formula & space group & theory & calculated least direct gap [eV] \\
\hline
GeLaO6Sb & P312, No. 149 & DFT-HSE06 & 5.72 \\